DFT results

| crystal | system | functional | remark | H binding energy, EF at the valence band top of Al0.25Ga0.75N, reference interstitial H 5.8 Å into Al0.25Ga0.75N, positive when bound [eV] |
|---|---|---|---|---|
| H-decorated V_Ga near the Si3N4/polar-face Al0.25Ga0.75N interface | in Al0.25Ga0.75N, 3.2 Å from the metal-polar Al0.25Ga0.75N(0001)/Si3N4 interface (no. 1) | r2SCAN | one site in one model; the defect moves or rebonds away from this site; includes a wider rearrangement of the stack; not checked against measurements | 0.81 |